Crystal & System & Theory & Remark & Specific resistance added to the clean boundary's [fΩ m²] & Specific resistance [fΩ m²] & Mean electron reflection probability [%] & Landauer conductance per area [×10¹⁵ S/m²] \\
\hline
S solute at the Σ5 (210)[001] STGB in bcc Mo & dopant on Mo site, 1.13 dopant atoms/nm² & r²SCAN + Landauer transport & this method missed its lab check on pure metals' clean boundaries; may not be converged & 0.019 & 0.964 & 53.9 & 0.5588 \\